PBE0-D3(BJ) predicts that the gas-phase reaction TaCl4(O2CH) → TaHCl4 + CO2 has a modulus of the imaginary harmonic frequency of the transition structure of 379 cm⁻¹, a dTS(C-H), breaking bond of 1.617 Å, a dTS(Ta-O), breaking bond of 2.285 Å and a forming Ta-H bond length in the transition state of 1.818 Å. HSE06 gives a Ga-on-Al substitution neighboring the N vacancy (Ga_Al–V_N) in wurtzite AlN (P6_3mc, #186) (lowest formation energy configuration for each q) (remark: not checked against measurements) an ε(0/1+) − Ev of 4.08 eV, a rate of change with pressure of ET − EV for the (+1/0) level of 1 meV/GPa and a pressure coefficient of EC − ε(+1/0) of 43 meV/GPa. PBEsol on HSE06 geometries gives a C-on-Si substitution neighboring the N vacancy (C_Si–V_N) in beta-Si3N4 (P6_3/m, #176) (charge -2, spin 1/2, on the N site with 3 Si at a mean 1.74 Å, about C1 symmetry, nucleus: Si with 3 N at 1.80 to 2.03 Å and 1 C at 1.97 Å, 1.97 Å from the atom with the most spin) a site spin magnetisation (Voronoi-cell integration) of 0.026 electrons. ωB97M-V/SMD//B3LYP-D4 predicts that the aqueous cleavage of the Ga-O bond of Ga(OH)2(H2O)-OIn(OH)2(H2O) (a cluster model of an oxide of In, Ga, Zn or Sn, such as IGZO or ITO) by HF2⁻ (microsolvated by 3 extra waters, 1 mol/L etchant, metal binds the entering ligand first) (remark: this method missed its lab check; no saddle was found, so a constrained structure stands in for it; includes the metal's uptake of water; the metal may hold too few waters; forms with a further bridge, which can be much lower, were left out) has a ΔEel of the Ga–O bond-breaking transition state TS3 vs. separated reactants of -108.9 kJ mol⁻¹.